Computed values

* NiAsTe (P2_13): r2SCAN meta-GGA heat of formation -0.19 eV/atom
* YBiFe6(BO3)8 (P2): r2SCAN+U heat of formation -2.33 eV/atom
* CsCuO (I4/mmm): r2SCAN+U heat of formation -1.13 eV/atom
* Bi2Nd (Cmcm): r2SCAN+rVV10 heat of formation -0.78 eV/atom
* La3YCr4O16 (P-4m2): r2SCAN+U heat of formation -2.77 eV/atom
* HfTi2GeO8 (I-42m): r2SCAN meta-GGA heat of formation -3.02 eV/atom
* AlRuB (Cmcm): r2SCAN meta-GGA heat of formation -0.27 eV/atom
* NaBiTe2 (R-3m): r2SCAN+rVV10 heat of formation -0.64 eV/atom
* Hf2B2N (R-3m): r2SCAN meta-GGA heat of formation -1.36 eV/atom
* Cd3Ag (Pmmn): r2SCAN meta-GGA heat of formation -0.05 eV/atom; vs expt.: Cd3Ag (P63/mmc): formation enthalpy = -20 kJ/mol (298 K)
* Cs4B6Bi5Sb6 (R3): HSE06 hybrid DFT heat of formation -0.18 eV/atom
* Al2AuRbTe4 (P1): r2SCAN meta-GGA heat of formation -0.64 eV/atom